Calculated properties

DD-PBE0 predicts that interstitial H in non-crystalline In-Ge oxide of metal ratio In:Ge = 5:1 (site-averaged) (remark: a learned potential made the glass; not checked against measurements; in r2SCAN it would probably ionise first at some sites) has a lowest barrier for a single H hop between metal atoms, charge state -1 of 0.80 eV.